First-principles data

Germanium replacing boron (Ge_B) in monoclinic Na3BN2 (P21/c) (1 of 4 replaced) was studied in DFT (PBE), where its theoretical widest gap near the Fermi level equals 0.641 eV and its theoretical gap between filled and empty levels equals 0.000 eV.

orthorhombic CoCuAl2(100) (Pmn21) (film thickness 4.1 Å) was studied in MACE-MPA-0 (machine-learned potential), where its surface energy equals 1.34 J/m2.